Computed values

AuGe4Rb3 in Pmmn, No. 59 | r2SCAN meta-GGA | electron density of states mass: 1.0 m_e | effective density of conduction states at 300 K: 2.6e+19 per cm³ | distance to the next conduction band: 0.00 eV | hole mass: 0.59 m_e | hole density of states mass: 3.4 m_e | effective density of valence states at 300 K: 1.5e+20 per cm³
BaCa3Cs4F12 in Im-3m, No. 229 | r2SCAN meta-GGA | electron density of states mass: 0.46 m_e | effective density of conduction states at 300 K: 7.9e+18 per cm³ | distance to the next conduction band: 0.92 eV | hole mass: 9.0 m_e | hole density of states mass: 26 m_e | effective density of valence states at 300 K: 3.3e+21 per cm³